Simulation summary

Formula, Symmetry, Method, Remark, Electron band mass [m0]
Sn₂Cs₂Cl₅I, "Amm2, no. 38", GGA-PBEsol, -, 0.20
HfTiZrS₆, "Cm, no. 8", rVV10, doubtful, 0.78
Mg₂Si₂P₂SbAs, "P1, no. 1", PBEsol+SOC, -, 0.28
Zn₃PbTe₄, "R3m, no. 160", LDA, -, 0.43